Q: What does r2SCAN+rVV10 give for BiIrSbO7 [P-1]?
A: The ρ is 8.79 g/cm^3 and the atomization energy per atom is 4.43 eV atom⁻¹.

Q: What does r²SCAN give for cesium monosilicide [P-43n]?
A: The ρ is 3.39 g/cm^3, the E_compound − E_competing phases is -166 meV atom⁻¹ and the atomization energy per atom is 2.84 eV atom⁻¹.

Q: What does r²SCAN give for Rh32Be15Si17 [Im-3m]?
A: The centroid of the occupied rhodium d states is -4.13 eV.

Q: What does r2SCAN+U+rVV10 give for Pb2TiO3 [Pm]?
A: The calculated band-gap energy is 0.00 eV.